DFT results

crystal  symmetry  case  functional  remark  result  experimental value
Ba2BiTaO6  R-3  -1% biaxial strain in the (0001) plane  DFT (PBE)  -  lattice parameter a 6.093 angstrom; lattice constant c 15.02 angstrom; theoretical density 7.848 g/cc; mean NN distance 2.189 angstrom; minimum first-shell coordination distance d_min of Ta 2.009 angstrom; distance from Ta to its farthest first-shell neighbor 2.009 angstrom  -
trigonal ordered W₀.₅Mo₀.₅S₁.₅Se₀.₅  P3m1, no. 156  biaxially strained by -0.8% in the (0001) plane  PBE+D3(BJ)  -  lattice parameter a 3.157 angstrom; lattice constant c 12.29 angstrom; theoretical density 7.124 g/cc; mean NN distance 2.421 angstrom; minimum first-shell coordination distance d_min of Se 2.523 angstrom; distance from Se to its farthest first-shell neighbor 2.523 angstrom  -
trigonal Hf₂ZrSSe₅  P3m1, no. 156  biaxially strained by -0.8% in the (0001) plane  PBE+D3(BJ)  -  lattice parameter a 3.680 angstrom; lattice constant c 18.10 angstrom; theoretical density 6.847 g/cc; mean NN distance 2.640 angstrom; minimum first-shell coordination distance d_min of S 2.550 angstrom; distance from S to its farthest first-shell neighbor 2.550 angstrom  -
monoclinic Au₃CuSn₄ intermetallic  P2/m, no. 10  uniaxially strained by -2% along [001]  DFT (r2SCAN)  -  lattice parameter a 5.482 angstrom; unit cell dimension b 4.382 angstrom; lattice constant c 7.270 angstrom; theoretical density 10.74 g/cc; mean NN distance 2.746 angstrom; minimum first-shell coordination distance d_min of Sn 2.750 angstrom  -
NiAuSi4  P4/mmm  at 6 GPa  DFT (PBE)  -  lattice parameter a 3.840 angstrom; lattice constant c 6.161 angstrom; theoretical density 6.727 g/cc; mean NN distance 2.389 angstrom; minimum first-shell coordination distance d_min of Au 2.581 angstrom; distance from Au to its farthest first-shell neighbor 2.581 angstrom  -
monoclinic chromium iron cobalt nitride CrFeCo₂N₄  Cm, no. 8  biaxially strained by -1% in the (001) plane  DFT (r2SCAN)  -  lattice parameter a 9.827 angstrom; unit cell dimension b 2.972 angstrom; lattice constant c 5.266 angstrom; theoretical density 6.166 g/cc; mean NN distance 1.797 angstrom; minimum first-shell coordination distance d_min of N 1.755 angstrom  -
monoclinic ordered WS₀.₅SeTe₀.₅  Cm, no. 8  -  r2SCAN+D3(BJ)  -  lattice parameter a 13.50 angstrom; unit cell dimension b 3.325 angstrom; lattice constant c 5.753 angstrom; theoretical density 8.931 g/cc; mean NN distance 2.501 angstrom; β (conventional cell) 99.25 °  -
rhombohedral HfSSe  R3m, no. 160  uniaxially strained by -1.2% along [11̄00]  r2SCAN+D3(BJ)  -  lattice parameter a 3.552 angstrom; lattice constant c 19.09 angstrom; theoretical density 6.860 g/cc; mean NN distance 2.585 angstrom; minimum first-shell coordination distance d_min of Hf 2.541 angstrom; distance from Hf to its farthest first-shell neighbor 2.683 angstrom  -
W2Mo  Fmmm  -  DFT (r2SCAN)  -  lattice parameter a 3.166 angstrom; unit cell dimension b 4.475 angstrom; lattice constant c 13.45 angstrom; theoretical density 16.16 g/cc; mean NN distance 2.741 angstrom; minimum first-shell coordination distance d_min of W 2.741 angstrom  -
rhombohedral titanium tungsten nitride TiWN₂  R3̄m, no. 166  under an applied pressure of 8 GPa  DFT (PBEsol)  -  lattice parameter a 2.958 angstrom; lattice constant c 14.92 angstrom; theoretical density 11.45 g/cc; mean NN distance 2.095 angstrom; minimum first-shell coordination distance d_min of Ti 2.078 angstrom; distance from Ti to its farthest first-shell neighbor 2.078 angstrom  -
Ga2Al3As5  I-4m2  -1.6% biaxial strain in the (001) plane  DFT (PBE)  -  lattice parameter a 3.998 angstrom; lattice constant c 29.04 angstrom; theoretical density 4.257 g/cc; mean NN distance 2.469 angstrom; minimum first-shell coordination distance d_min of Ga 2.475 angstrom; distance from Ga to its farthest first-shell neighbor 2.475 angstrom  -
tetragonal TeMoO₆  P4/mmm, no. 123  -  DFT (PBEsol)  -  lattice parameter a 3.788 angstrom; lattice constant c 7.570 angstrom; theoretical density 4.884 g/cc; mean NN distance 1.890 angstrom  -
beta-silicon nitride  -  -  DFT (PBEsol)  -  lattice parameter a 7.648 angstrom; lattice constant c 2.919 angstrom; theoretical density 3.151 g/cc; mean NN distance 1.741 angstrom; minimum first-shell coordination distance d_min of Si 1.738 angstrom; distance from Si to its farthest first-shell neighbor 1.746 angstrom  a = 7.608, c = 2.91 Å (β), density 3.19 g/cm³ (β, x-ray diffraction)
orthorhombic ordered Sn₀.₅Si₀.₂₅Ge₀.₂₅O₂  Pmmm, no. 47  uniaxially strained by +0.5% along [100]  DFT (r2SCAN)  -  lattice parameter a 3.017 angstrom; unit cell dimension b 6.387 angstrom; lattice constant c 6.509 angstrom; theoretical density 6.171 g/cc; mean NN distance 1.902 angstrom; minimum first-shell coordination distance d_min of Sn 1.967 angstrom  -
trigonal tungsten molybdenum chromium nitride WMo₂CrN₄  P3m1, no. 156  biaxially strained by -1% in the (0001) plane  DFT (PBE)  doubtful  lattice parameter a 2.813 angstrom; lattice constant c 11.16 angstrom; theoretical density 10.51 g/cc; mean NN distance 2.116 angstrom; minimum first-shell coordination distance d_min of Mo 2.141 angstrom; distance from Mo to its farthest first-shell neighbor 2.235 angstrom  -
tetragonal perovskite potassium niobate  -  -  DFT (PBEsol)  -  lattice parameter a 3.970 angstrom; lattice constant c 4.061 angstrom; theoretical density 4.670 g/cc; mean NN distance 2.097 angstrom; minimum first-shell coordination distance d_min of K 2.774 angstrom; distance from K to its farthest first-shell neighbor 2.907 angstrom  a = 3.997 Å (tetragonal perovskite); KNbO3 (orthorhombic, Amm2): density 4.617 g/cm³
orthorhombic cadmium telluride CdTe₅  Pmna, no. 53  uniaxially strained by +0.5% along [010]  PBE+D3(BJ)  -  lattice parameter a 7.875 angstrom; unit cell dimension b 6.148 angstrom; lattice constant c 7.657 angstrom; theoretical density 6.722 g/cc; mean NN distance 3.013 angstrom; minimum first-shell coordination distance d_min of Cd 3.074 angstrom  -
ScGaO3  P63cm  -  DFT (r2SCAN)  -  lattice parameter a 5.719 angstrom; lattice constant c 11.51 angstrom; theoretical density 4.972 g/cc; mean NN distance 1.959 angstrom  -
tetragonal ordered In₀.₁₂₅Ga₀.₆₂₅Al₀.₂₅N  P4̄2m, no. 111  -  DFT (PBEsol)  -  lattice parameter a 4.529 angstrom; lattice constant c 9.044 angstrom; theoretical density 5.633 g/cc; mean NN distance 1.933 angstrom  -
Pd2Ni2SiGe3  Pm  +3% uniaxial strain along [100]  DFT (r2SCAN)  -  lattice parameter a 5.649 angstrom; unit cell dimension b 3.401 angstrom; lattice constant c 6.038 angstrom; theoretical density 8.248 g/cc; mean NN distance 2.387 angstrom; minimum first-shell coordination distance d_min of Si 2.357 angstrom  -
trigonal Ba₂SbNbSe₆  P3̄m1, no. 164  -  DFT (PBEsol)  -  lattice parameter a 7.033 angstrom; theoretical density 5.585 g/cc; mean NN distance 2.793 angstrom  -
GeTiO3  Amm2  -  DFT (PBE)  -  lattice parameter a 3.770 angstrom; unit cell dimension b 5.587 angstrom; lattice constant c 6.001 angstrom; theoretical density 4.428 g/cc; mean NN distance 1.862 angstrom; minimum first-shell coordination distance d_min of Ge 1.937 angstrom  -
orthorhombic tin silicide SnSi₂  Imma, no. 74  under an applied pressure of 3 GPa  DFT (PBEsol)  -  lattice parameter a 3.958 angstrom; unit cell dimension b 12.18 angstrom; lattice constant c 5.756 angstrom; theoretical density 4.186 g/cc; mean NN distance 2.400 angstrom; ⟨dNN⟩ (Sn site, 4-fold coordination) 2.647 angstrom  -
orthorhombic MgSiO₃ (magnesium metasilicate)  Pmn2₁, no. 31  under an applied pressure of 2 GPa  DFT (r2SCAN)  -  lattice parameter a 2.918 angstrom; unit cell dimension b 4.522 angstrom; theoretical density 2.634 g/cc; mean NN distance 1.656 angstrom; ⟨dNN⟩ (Mg site, 3-fold coordination) 1.875 angstrom  MgSiO3 (enstatite, Pbca) at ambient pressure: density 3.209 g/cm³ (298 K, given as specific gravity)